{"formula": "gas-phase protolysis SiH(N(CH3)2)(NH2)2 + NH3 → Si(N(CH3)2)(NH2)3 + H2", "xc": "transition-state theory with Eckart tunneling on ωB97M-V//ωB97X-D3(BJ)", "remark": "this method missed its lab check on rates", "log10 of the high-pressure-limit rate constant (cm³ molecule⁻¹ s⁻¹) at 100 °C": -34.2, "log10 of the high-pressure-limit rate constant (cm³ molecule⁻¹ s⁻¹) at 200 °C": -30.1, "log10 of the high-pressure-limit rate constant (cm³ molecule⁻¹ s⁻¹) at 300 °C": -27.4, "log10 of the high-pressure-limit rate constant (cm³ molecule⁻¹ s⁻¹) at 400 °C": -25.4}
{"formula": "a-InGaZnO (In:Ga:Zn = 5:1:6)", "case": "Ga atom (bonded to 5 O; 2.82 Å from the defect) at an O vacancy with one H 2.7 Å away (charge -1; as H on metal; the missing O was bonded to 2 In and 2 Zn; the metals nearest to the vacant site are In at 1.7 Å, Zn at 1.9 Å, In at 2.0 Å, Zn at 2.7 Å and Ga at 3.6 Å)", "xc": "LAK on r²SCAN geometries", "remark": "such values missed their lab check; a learned potential made the glass; it may ionize in a larger cell; metals trap two of the electrons, and in HSE06 such forms are almost never as stable as charge +1", "quadrupole interaction constant C_Q of the ⁷¹Ga nucleus [MHz]": 11.0}
{"formula": "4H-SiC", "sg": "P6₃mc", "case": "S-on-C substitution adjacent to interstitial C, 4H polytype, charge +1, C1 symmetry, local vibrational mode: the 2nd highest of 2 found about its light atoms, mainly a stretch of Si-C", "xc": "PBEsol at r²SCAN's lattice", "remark": "may lie within the host's longitudinal optical band", "harmonic wavenumber ν̃ [cm^-1]": 951}
{"formula": "Sn segregated to the coincidence interface between Ru(0001) and N-terminated TaN(0001) in the WC structure", "case": "areal solute density 1/1.01 nm⁻², commensurate 16:13 surface cells, θ = 13.9°, ε(TaN) = 2.2%, 2.2%", "xc": "RPBE", "remark": "the same calculation in r2SCAN missed its lab check; an idealized interface, with no sites tried inside the TaN; the fracture surfaces are metastable", "Rice-Wang change in work of separation per solute atom, solute on the Ru fracture surface (negative if embrittling) [eV]": -1.87}